Computed values

AlAu (P2₁/m) by DFT-r2SCAN → elastic constant (C44) 51.2 GPa, elastic constant (C55) 37.7 GPa, elastic constant (C66) 85.5 GPa, elastic constant (C15) -14.6 GPa, elastic constant (C25) -11.8 GPa, elastic constant (C35) 9.0 GPa